Within r²SCAN, Ge on Ga's site next to a vacancy of N in wurtzite GaN [P63mc] (net spin 0 μB at charge +2 and 1 μB at charge +1, in a metastable form at charge +1) (remark: the pair isn't bound at some charges; such values missed their lab check) is found to have a relaxation energy in charge state +2, from the equilibrium geometry of charge state +1 of 0.69 eV, a Huang–Rhys factor in charge state +2, starting from the geometry of charge state +1 of 31, a ħω_eff, charge state q = +2, along the +2/+1 configuration coordinate of 19 meV, a relaxation energy in charge state +1, from the equilibrium geometry of charge state +2 of 0.73 eV, a Huang–Rhys factor in charge state +1, starting from the geometry of charge state +2 of 31 and a ħω_eff, charge state q = +1, along the +2/+1 configuration coordinate of 20 meV.

the reactant complex of the gas-phase protolysis Hf(N(CH3)2)3Cp + CH3OH → Hf(N(CH3)2)2(CH3O)Cp + HN(CH3)2 (2S+1 = 1) was studied in ωB97X-D3(BJ), where its Hf–N distance (bond broken in the reaction) equals 2.11 angstrom, its Mayer bond order of the Hf–N bond broken in the reaction equals 0.83, its H–O distance (bond broken in the reaction) equals 0.98 angstrom, its Mayer bond order of the H–O bond broken in the reaction equals 0.90, its distance between the Hf and O atoms that become bonded in the reaction equals 3.75 angstrom and its Mayer bond index of the Hf-O bond that the reaction creates equals 0.06.

Within HISS, a nearest-neighbor Bi(Si)–C(Si) pair in diamond cubic silicon [#227] (total magnetization (μB): 1 for q = 0, 0 for q = -1) is found to have a generalized coordinate change ΔQ, charge states 0/-1 of 1.19 amu^½ Å and a maximum atomic displacement between charge states 0 and -1 of 0.20 angstrom.

Within rev-vdW-DF2, the band of the bend of OH bonded to two Hf (the highest in wavenumber of 6 such; one mode per cell) at the reacting site after the step O-H* + TaCl5 → O-TaCl4* + HCl on hydroxylated monoclinic HfO2(-111), with 2.3 terminal OH and 2.3 bridging OH per nm² (1.3 nm² cell) (remark: not checked against measurements; the product may have lower forms) is found to have an IR band intensity per simulation cell (electric field along the surface normal) of 0.9 km/mol.

Within ωB97M-V//r²SCAN+rVV10 with a CCSD(T) cluster correction, the etch step (*O)3Si(OH) + HF(g) + HF(g) → (*O)2SiF(OH) + *OH + HF(g) (HF breaking the Si-O back bond, with a second HF as the proton's relay) on amorphous SiO₂ slab with an areal density of 4.1 OH per nm² (site with one Si atom initially bonded to four O atoms (1.59, 1.61, 1.64, 1.65 Å), 1.45 nm² surface cell) (remark: r2SCAN+rVV10 missed its lab check on barriers; a higher saddle may lie on the way; one patch of a glass that a learned potential made; one site of one small amorphous model; the saddle covers only part of the step; the surface is metastable, as it has a lower form) is found to have a forward activation barrier starting from the adsorbed reactant of 1.42 eV.

Within harmonic transition-state theory on optB88-vdW//rev-vdW-DF2, the bond-breaking step CH₂NCCH* → CHCN* + CH₂* on η2-CuAl(001) (b < c < a) terminated in Al/Cu (remark: the same calculation in rev-vdW-DF2 missed its lab check on barriers) is found to have a log10 of the forward rate constant in s⁻¹ at 200 °C of 2.2, a log10 of the forward rate constant in s⁻¹ at 300 °C of 4.4, a log10 of the forward rate constant in s⁻¹ at 400 °C of 5.9, a log₁₀(k_−1/s⁻¹), reverse step, per site with θ = 1 for each reacting adsorbate, T = 300 °C of -1.9 and a log10 of the reaction probability per gas-surface collision at 300 °C of 0.0.

Within ωB97X-D3(BJ), the gas-phase formation of RuClF₄ and HF from RuF₅ and HCl by protonolysis is found to have a length of the newly formed Ru–Cl bond in the first product of 2.14 angstrom, a Ru–Cl Mayer bond order in the first product (new bond) of 1.23, a Ru Hirshfeld charge (first product) of 0.91 e, a length of the newly formed H–F bond in the second product of 0.93 angstrom and a Mayer bond order of the second product's new hydrogen–fluorine bond of 0.97.

the gas-phase dissociative ionization e⁻ + Sc(OH)(OiPr)2 → Sc(OH)(OiPr) + OiPr⁺ (rearranged) + 2 e⁻ was studied in ωB97M-V//ωB97X-D3(BJ) (remark: not checked against measurements), where its thermodynamic threshold energy at 0 K equals 10.51 eV.

Within r²SCAN molecular dynamics, the recoil ejection of Ga from the surface of rearranged form of amorphous InGaZnO4 with OH (kick along the outward normal to the Ga atom, which has 4 Ga-O bonds to the surface and lies 1.74 Å below the highest atom, 1.16 nm² cell at 0 K, one trajectory after a recoil of 16.41 eV) (remark: a learned potential made the glass) is found to have an outward z-displacement of Ga at time 8.04 fs of 0.54 angstrom, an outward z-displacement of Ga at time 16.53 fs of 1.07 angstrom, an outward z-displacement of Ga at time 24.02 fs of 1.51 angstrom, an outward z-displacement of Ga at time 34.52 fs of 2.04 angstrom, an outward z-displacement of Ga at time 45.02 fs of 2.51 angstrom and an outward z-displacement of Ga at time 57.02 fs of 3.00 angstrom.

The recoil ejection of Mo from the surface of bare (100) face of Mo (primary knock-on atom: outermost Mo with 9 Mo–Mo bonds to the surface, 6.766 eV along the outward normal, 0.79 nm² simulation cell, 0 K, one trajectory) was studied in r²SCAN molecular dynamics, where its kinetic energy of Mo along the surface normal at t = 15.36 fs equals 5.59 eV, its kinetic energy of Mo along the surface normal at t = 32.39 fs equals 4.26 eV, its kinetic energy of Mo along the surface normal at t = 48.56 fs equals 3.27 eV, its kinetic energy of Mo along the surface normal at t = 71.17 fs equals 2.29 eV, its kinetic energy of Mo along the surface normal at t = 98.31 fs equals 1.53 eV and its kinetic energy of Mo along the surface normal at t = 125.39 fs equals 1.07 eV.

A nearest-neighbor C(B)–S(N) pair in boron nitride [#216] (ground-state configuration in each charge state) was studied in DD-r²SCAN (remark: the pair may not be bound; not checked against measurements), where its E(2+/+) - E_VBM equals 4.45 eV, its pressure coefficient of the energy separation from the VBM up to the (+2/+1) level equals 7 meV/GPa and its pressure coefficient of E_C − ε(+2/+1) equals -3 meV/GPa.

Within RPBE//r²SCAN+rVV10, the reaction 1/2 H2(g) → H(surface) on H-adsorbed rutile SnO₂(110), 6.2 H nm⁻², from the bare surface (cell area 1.29 nm²) (remark: not checked against measurements; a rebuilt layer, which a real surface needn't reach; electrons probably enter the slab's conduction band, so it's sensitive to the cell and method; sensitive to the slab's thickness) is found to have a mean differential reaction energy over the range from zero to this coverage of -0.74 eV and a mean energy of reaction for raising the coverage from 4.7 per nm² to this value of -0.66 eV.

Er-doped polar orthorhombic Hf₀.₅Zr₀.₅O₂ (Pca2₁) with Er on 6.25% of cation sites and charge-compensating vacancies on 1.56% of O sites (ε_xx = ε_yy = -2% referred to the polar phase's (001) plane, this phase's own lowest-energy orientation, one SQS realization, Hf₁₅Zr₁₅Er₂O₆₃) was studied in r²SCAN (remark: not checked against measurements; 4f levels left out), where its calculated E_g (counting any defect levels) equals 3.89 eV.

Within r²SCAN+rVV10 on rescaled rev-vdW-DF2 geometries, an atomic O overlayer on RuAl(100) with Al termination (oxygen coverage 5.6 nm⁻²) (remark: the same calculation in rev-vdW-DF2 missed its lab check on pure metals) is found to have a reaction energy per O atom for H₂O(g) → O* + H₂(g), negative if exothermic of -1.16 eV.

Within RPBE on r²SCAN geometries, Li migration by the vacancy mechanism in PtAl2 [Fm-3m] (on Al's site, paired with a vacancy of Al) (remark: not checked against measurements) is found to have a solute–vacancy binding energy (positive = attractive) of 0.01 eV.

gaseous ZrF4(AsH3) (name: (arsine)tetrafluorozirconium) was studied in binary-encounter-Bethe (BEB) theory on G0W0 levels//ωB97X-D3(BJ) (remark: not checked against measurements), where its electron-impact total ionization cross section (TICS) at 12 eV equals 0.0456 Å², its electron-impact total ionization cross section (TICS) at 15 eV equals 0.491 Å², its electron-impact total ionization cross section (TICS) at 20 eV equals 3.02 Å², its electron-impact total ionization cross section (TICS) at 30 eV equals 7.08 Å², its electron-impact total ionization cross section (TICS) at 50 eV equals 11.0 Å² and its electron-impact total ionization cross section (TICS) at 70 eV equals 12.5 Å².

tantalum occupying one tungsten site in a single layer of 2H-WSe₂ in vacuum with both in-plane lattice constants expanded by 4% was studied in HSE (remark: the spin is unsure; such sites, shapes and spins missed their lab check), where its net spin polarization N_↑ − N_↓ in the +1 charge state equals 2 μB.

Within r²SCAN+rVV10//rev-vdW-DF2, the elementary step Hf(NH₃)F* → HfF* + NH₃* on HfN(100) with mixed Hf/N termination (remark: the same calculation in rev-vdW-DF2 missed its lab check) is found to have an E_a from the adsorbed reactant of 0.83 eV.

Within DD-RSH-CAM, the H(N) defect in ordered In₀.₁₂₅Al₀.₈₇₅N [#8] (ordered alloy, 4b site with 3 Al and 1 In nearest neighbors at an average distance of 1.92 Å) (remark: a charge may not be stable) is found to have an E(0/-) - E_VBM of 5.10 eV and an E_CBM - E(0/-) of 0.11 eV.

Within RPBE ΔSCF on r²SCAN+rVV10 geometries, a C atom (bonded to 2 H, C and Al; C-C 1.53 Å, C-Al 2.03 Å) of intact adsorbed AlEt3 on Co(0001) (clean surface) (θ = 1.19 nm⁻²) (remark: its lab check passed, but had no case like this; partly dissociated, with a bond stretched by over 18%; at best metastable, as a reacted form is lower) is found to have a C 1s core-level binding energy (CLBE, Fermi-level reference, aligned to one measured peak) of 283.23 eV.

SiH3Cl adsorbed on Si-terminated CoSi2(111) precovered with 2.7 Me-amd per nm² (1.49 nm² cell, Me-amd: N,N'-dimethylacetamidinate) was studied in RPBE//rev-vdW-DF2 (remark: the same calculation in rev-vdW-DF2 missed its lab check on clean surfaces; the layer has a lower arrangement that the search missed), where its adsorbate binding energy (negative = attractive) equals 0.43 eV.

a single Ar atom inserted into amorphous Ta₃₆Si₁₄N₅₀ (mean over sampled cells, zero-point vibrations neglected) was studied in PBEsol on rescaled r²SCAN geometries (remark: not checked against measurements; one hop may have a higher saddle; the glass itself settled at a site, which makes this unsure; the chain of hops may not join up in DFT; leaves out a cell with no converged saddle; for H in metallic glasses such barriers are mostly above the measured ones; a learned potential made the glass), where its activation energy of the diffusion coefficient equals 4.46 eV.

Within r²SCAN+rVV10, the reaction Cl* + H* → HCl(g) (recombinative desorption) at neighbouring atoms of two dimers in one row (Si-Cl and Ge-H) on strained Si₀.₇₅Ge₀.₂₅(001)-(2×1):H, lattice-matched in plane to Si (−1.0%), with the reaction site excluded from the H coverage (surface supercell of 2.36 nm²) (remark: this method missed its lab check on barriers; a lower path may exist; one random arrangement of the alloy; the saddle may be that of another motion) is found to have a reaction barrier of 2.81 eV, a ΔE‡_rev (adsorbed products) of 0.10 eV and a max(E_j − E_i) over all states i and later states j of the reaction path, including the desorbed state of 2.91 eV.

Within ωB97M-V/C-PCM//B3LYP-D4, the aqueous-phase reaction of Sc(OH)₂(NHScF₂(H₂O))(H₂O) with HCl to give Sc(OH)₂(NH₂)(H₂O) and ScF₂Cl(H₂O) (1 M in pure H2O, no dissociation, no explicit solvent waters) (remark: checked against only a few measurements) is found to have a Gibbs free energy of reaction at 25 °C of -99.5 kJ/mol.